DFT results

amorphous HfO2 with 6.7 OH per nm², surface O atom (bonded to 3 Hf; 3.9 Å below the adsorbate-free surface's top heavy atom) beside intact adsorbed Ta(NMe2)5, coverage 0.84 per nm² by HSE06 ΔSCF on r2SCAN+rVV10 geometries (remark: its lab check passed, but had no case like this; one small patch, and a learned potential made the glass; a bond of the surface opens) => O 1s BE (vs. E_vac of the adsorbate-free surface, one-point calibration to experiment) 534.26 eV, ΔEB(O 1s) relative to the substrate line -0.09 eV